Simulation summary

Calculations on CuBSeS (Cc, #9) with r2SCAN (remark: no self-trapped carrier was found) yield a hole self-trapping energy of 0.00 eV. With r2SCAN, we obtain for YCuOSe (P4/nmm, #129) (remark: no self-trapped carrier was found) a hole self-trapping energy of 0.00 eV. With r2SCAN, we obtain for BeCdGe2P4 (I-4) (remark: no self-trapped carrier was found) a hole self-trapping energy of 0.00 eV. With r2SCAN, we obtain for CuIn5Te8 (copper indium telluride) (C2, #5) (remark: no self-trapped carrier was found) a hole self-trapping energy of 0.00 eV. With r2SCAN, we obtain for ordered MgGe0.5Si0.5P2 (I-4, #82) (remark: no self-trapped carrier was found) a hole self-trapping energy of 0.00 eV. Calculations on Li3LaBi2 intermetallic (P-3m1, #164) with r2SCAN (remark: no self-trapped carrier was found) yield a hole self-trapping energy of 0.00 eV. With r2SCAN, we obtain for CaCu2S2 (P-3m1) (remark: no self-trapped carrier was found) a hole self-trapping energy of 0.00 eV. With r2SCAN, we obtain for Zr3SnO8 (zirconium tin oxide) (P1, #1) a hole self-trapping energy of 0.67 eV and a depth of the self-trapped hole's level of 1.76 eV.